According to r2SCAN, a Zn atom (neighbours O at 1.91, 1.96, 1.99 and 2.05 Å; nearest metal Ga at 3.03 Å; 5.43 Å from the defect) at an O vacancy (charge +1; the missing O was bonded to 2 In and 1 Zn; nearest metals In at 2.1 Å, Zn at 2.5 Å, In at 2.5 Å, Ga at 3.1 Å and Ga at 3.6 Å) in low-density amorphous InGaZnO4 (4.75 g/cm³) (remark: not checked against measurements; a learned potential made the glass; the isotropic part lacks core polarization; this form is never the stable one in HSE06) has an isotropic ⁶⁷Zn hyperfine coupling of 11.8 MHz, a principal ⁶⁷Zn hyperfine value (smallest in size) of 11.0 MHz, a principal ⁶⁷Zn hyperfine value (middle in size) of 11.3 MHz and a principal ⁶⁷Zn hyperfine value (largest in size) of 13.1 MHz.

According to ωB97M-V with measured sublimation enthalpies and rev-vdW-DF2's formation energy of the solid, the reaction Rh(C2H4)2Cp(g) + AlCl3(g) + 2 H2(g) → RhAl(s) + CpH(g) + 2 C2H4(g) + 3 HCl(g) (remark: this method missed its lab check) has a reaction enthalpy at 298 K of 0.75 eV.

At the rev-vdW-DF2 level, an ordered monolayer of the thiol C10H5F17S (R-SH → RS* + H*, R = 1H,1H,2H,2H-perfluorodecyl, H* on a surface anion) on pristine (001) facet of monoclinic-phase HfO2 (3.79 molecules per nm², 1 per cell) shows a number of gauche bonds in the tails of 0 per cell, a mean number of bonds to the surface of 2 per molecule and a mean bond length from the molecule's S to the surface's Hf of 2.75 Å.

According to r2SCAN, a beryllium vacancy (V_Be) in bromellite (beryllium oxide) (charge -2) has a Bader charge of O (mean over 4 atoms 1.8 Å from the defect's centre) of -1.69 e, a Bader charge of Be (mean over 11 atoms 2.6 Å from the defect's centre) of 1.72 e and a Bader charge of Be (one atom 2.7 Å from the defect's centre) of 1.72 e.

At the PBEsol on rescaled r²SCAN geometries level, a freestanding [100]-oriented nanowire, 0.49 nm in diameter, of tetragonal tantalum phosphide (I4_1md) (4 atoms per repeat, as Ta2P2, 300 K, current along the wire) (remark: not checked against measurements) shows a ballistic conductance (Fermi level shifted by -0.2 eV) of 2.12 G₀, a ballistic conductance (Fermi level shifted by -0.1 eV) of 2.18 G₀, a ballistic conductance (Fermi level shifted by +0.1 eV) of 0.969 G₀ and a ballistic conductance (Fermi level shifted by +0.2 eV) of 1.01 G₀.

At the r2SCAN level, the (100) surface of NiSi (Pnma) (MnP-type structure, axes b < a < c, 15.3 Å slab, relaxed in the 1×1 cell, cut between atomic planes 0.87 Å apart, with Ni outermost on one side and Si on the other, on the side cut with Ni outermost, for the Si atom 1.00 Å below the outermost atom) (remark: r2SCAN probably overstates the clean faces' magnetism) shows an outward displacement from the bulk site of 0.52 Å, a lateral displacement from the bulk site of 0.94 Å, a Bader charge of 0.46 e and a shortest Si-Ni distance of 2.298 Å.

At the PBEsol level, MoSi2 (I4/mmm) (C11b structure, in shear on (110) along [1-11], other stresses relaxed) shows a true shear stress (at 1.4% shear strain) of 2.63 GPa, a true shear stress (at 3.5% shear strain) of 6.52 GPa, a true shear stress (at 7% shear strain) of 12.7 GPa, a true shear stress (at 10.5% shear strain) of 18.2 GPa, a true shear stress (at 14% shear strain) of 22.7 GPa and a true shear stress (at 17.5% shear strain) of 26.2 GPa.

At the B2GP-PLYP-D3(BJ)//ωB97X-D3(BJ) level, the gas-phase dissociation RuI2(CO) → RuI(CO) + I (remark: not checked against measurements; a ground state's spin is unsure) shows a bond dissociation energy at 0 K of 2.52 eV.

At the transition-state theory with Eckart tunneling on PBE0-D3(BJ)//ωB97X-D3(BJ) level, the gas-phase addition of SiH2Cl2 to WOF4 to form W(SiH2ClO)ClF4 (remark: not checked against measurements; may be far slower at low pressure) shows a log10 of the rate constant in cm³ molecule⁻¹ s⁻¹ (100 °C, high-pressure limit) of -25.5, a log10 of the rate constant in cm³ molecule⁻¹ s⁻¹ (200 °C, high-pressure limit) of -23.2, a log10 of the rate constant in cm³ molecule⁻¹ s⁻¹ (300 °C, high-pressure limit) of -21.7 and a log10 of the rate constant in cm³ molecule⁻¹ s⁻¹ (400 °C, high-pressure limit) of -20.6.

At the r²SCAN ΔSCF on r²SCAN+rVV10 geometries level, a C atom (in C5H7HfO2; bonded to H, 2 C and Hf; one of 5 alike) of the adsorbed product of the step O-Hf(C5H5)(NMe2)(OH)* + H2O → O-Hf(C5H5)(OH)2* + HNMe2 (earlier: HfCp(NMe2)3 binds at O-H and loses NMe2 as HNMe2, then H2O replaces the grafted group's NMe2 with OH, releasing HNMe2) on hydroxylated α-cristobalite SiO2(101) (single silanols, 4.9 OH/nm²) (coverage 0.61 per nm²) (remark: not checked against measurements; the product may have lower forms) shows a core-level C 1s binding-energy shift (relative to C bonded to H, 2 C and Hf in gaseous HfCp(NMe2)3) of 0.61 eV, an initial-state part of the C 1s shift (relative to C bonded to H, 2 C and Hf in gaseous HfCp(NMe2)3) of 0.94 eV and a final-state (screening) part of the C 1s shift (relative to C bonded to H, 2 C and Hf in gaseous HfCp(NMe2)3) of -0.33 eV.

According to transition-state theory with Eckart tunneling on PW6B95-D3(BJ)//ωB97X-D3(BJ), the gas-phase reaction MoO2Br2 + Si(OH)(NH2)3 → MoO(OSi(NH2)3)(OH)Br2 (second reactant: a molecular model of a silanol on nitride; surface modeled: silicon nitride) (remark: not checked against measurements; another of the model's groups binds in the highest saddle, which may lie too low; part of the path wasn't followed, so the barrier may be higher) has a log10 of the rate constant in cm³ molecule⁻¹ s⁻¹ (100 °C, high-pressure limit) of -18.7, a log10 of the rate constant in cm³ molecule⁻¹ s⁻¹ (200 °C, high-pressure limit) of -18.4, a log10 of the rate constant in cm³ molecule⁻¹ s⁻¹ (300 °C, high-pressure limit) of -18.2 and a log10 of the rate constant in cm³ molecule⁻¹ s⁻¹ (400 °C, high-pressure limit) of -18.0.

According to ωB97X-D3(BJ), the reactant complex of the gas-phase reaction HN(CH3)2 + Si(NH2)(OSiH3)3 → NH3 + Si(OSiH3)3(N(CH3)2) (singlet; second reactant: a molecular model of an amino group on oxide; surface modeled: silicon oxynitride) has a H-N distance (bond that the reaction breaks) of 1.01 Å, a H-N Mayer bond order (bond that the reaction breaks) of 0.95, a Si-N distance (bond that the reaction breaks) of 1.71 Å, a Si-N Mayer bond order (bond that the reaction breaks) of 1.29, a H-N distance (bond that the reaction forms) of 2.42 Å and a H-N Mayer bond order (bond that the reaction forms) of 0.00.

According to r2SCAN, a freestanding [010]-oriented nanowire, 0.44 nm in diameter, of orthorhombic titanium disilicide (Fddd) (with a the shortest axis and c the longest, 9 atoms per repeat, as Ti3Si6) (remark: not checked against measurements; partly reconstructed from the ideal cut; magnetic here, unlike the bulk, perhaps spuriously) has an excess energy over the bulk crystal (0 K) of 1.417 eV/atom and an excess energy per nominal surface area (0 K) of 1.79 J/m².

At the r2SCAN level, silicon solute at the Σ5 (310)[001] coincidence-site-lattice symmetric tilt boundary in bcc tungsten (one solute atom per 0.79 nm²) (remark: this method missed its lab check) shows a segregation energy from a substitutional site in bulk W (negative if bound) (most stable site) of -1.14 eV.

According to HSE06, a gallium dangling bond back-bonded to three arsenic atoms near the interface of HfO2 with the (110) surface of GaAs (1.0 Å into the GaAs from interface 2, the lower (110) face of GaAs against HfO2, total charge +1, reaction: Ga-H + H in a bond of the channel → bare Ga + H2) (remark: one path at one site in one model; the bonds that change differ from those named; not checked against measurements) has an energy of the initial state relative to the neutral dangling bond alone, H2 in the gas and a hole at the valence edge of GaAs of -1.25 eV, an energy of the transition state relative to the neutral dangling bond alone, H2 in the gas and a hole at the valence edge of GaAs of -0.17 eV and an energy of the final state relative to the neutral dangling bond alone, H2 in the gas and a hole at the valence edge of GaAs of -0.90 eV.

At the scalar-relativistic LDA level, an isolated pair of neutral Cl and Se atoms (lowest electronic state found, relative to the separate atoms) (remark: not checked against measurements) shows an interaction energy (1.8 Å apart) of -2.368 eV and an interaction energy (2 Å apart) of -3.719 eV.

At the HSE06 level, the arsenic interstitial (As_i) in hawleyite (cadmium sulfide) (remark: a lower state may be missing; the guest may have taken a host atom's site; this method missed its lab check) shows a transition level above valence band (+3/+1) of 0.75 eV, a transition level below conduction band (+3/+1) of 1.36 eV, a transition level above valence band (0/-1) of 1.97 eV and a transition level below conduction band (0/-1) of 0.13 eV.

At the r²SCAN+rVV10 level, the reaction Al(CH3)3(g) + H* → Al(CH3)2* + CH4(g) (exchange with a surface group; the two bonds swap partners) at a surface C atom on 4H-SiC(000-1) surface covered with H atoms (0.98 nm² cell) shows a Al-C distance at the transition state (a bond that the reaction forms) of 2.20 Å, a C-H distance at the transition state (a bond that the reaction forms) of 1.53 Å, a Al-C distance at the transition state (a bond that the reaction breaks) of 2.11 Å, a C-H distance at the transition state (a bond that the reaction breaks) of 1.46 Å and a lower bound on the transition state's imaginary frequency of 1353 cm-1.

At the B2GP-PLYP-D3(BJ)//ωB97X-D3(BJ) level, the gas-phase dissociative ionization e⁻ + Ta(NtBu)F → TaF⁺ + NtBu + 2 e⁻ (remark: not checked against measurements) shows a thermochemical threshold energy at 0 K of 13.81 eV.

According to LAK + Boltzmann transport with a constant mean free path, LaRhGe2 (Cmcm) (r2SCAN structure, axes c < a < b) (remark: the same calculation in r2SCAN missed its lab check; so anisotropic that a polycrystal's value can lie far from the mean) has an apparent carrier density from the size of the mean Hall coefficient at 295 K of 3.22 ×10²² cm⁻³ and a Hall mobility at 295 K per nm of mean free path of 1.30 cm²/(V s).

According to r2SCAN, Ti substituting for Sc at the Σ3 (112)[1-10] symmetric tilt grain boundary in L12 Al3Sc (most stable site, one solute atom per 1.64 nm²) has a shortest Ti-Al distance from the solute of 2.71 Å, a Bader charge of the Ti solute of 0.87 e, a Hirshfeld magnetic moment of the Ti solute of 0.00 μB and a Voronoi volume of the Ti solute of 15.9 Å³.

At the optB88-vdW//r²SCAN+rVV10 level, the reaction Ru(tmm)(CO)3 → Ru(tmm)(CO)2* + CO (Ru(tmm)(CO)3 = tricarbonyl(trimethylenemethane)ruthenium) at a full inhibitor layer of (dimethylamino)trimethylsilane (bound by SiMe3(NMe2) + H* → SiC3H9* + C2H7N; 2.5 per nm²), less one molecule per cell, on amorphous RuO2 film on Ru(0001) bearing 3.8 OH/nm² (model of the native oxide on Ru) (1.57 nm² cell) (remark: not checked against measurements; from a constrained structure, not a true saddle; its electronic state is in doubt; one patch of a glass that a learned potential made; the true top may be higher) shows a transition-state energy (relative to the separated reactants) of 0.36 eV, an activation barrier (from the adsorbed state) of 1.00 eV and a shift of the transition-state energy by the inhibitor (inhibited less uninhibited surface, each at its best site) of 0.07 eV.

At the r2SCAN level, sp²-bonded a-BN with one extra Ca atom (charge +2, mean over cells' lowest sites) (remark: the glass is a bond-switching model) shows a Bader charge of Ca of 1.61 e and a net spin moment of 0 μB.

According to HSE06 + transition-state theory with a kT/h prefactor, a-SiO2/a-InGaZnO4 interface with a nearby oxygen vacancy (6.3 Å into the amorphous InGaZnO4 from interface 2, total charge +2, reaction: H in the O vacancy + H on a nearby anion → the vacancy + H2) (remark: one path at one site in one model; the reactants have a lower arrangement; not checked against measurements) has a log10 of the zero-point-corrected forward rate per second (at 125 °C) of 4.6 and a log10 of the zero-point-corrected forward rate per second (at 400 °C) of 8.2.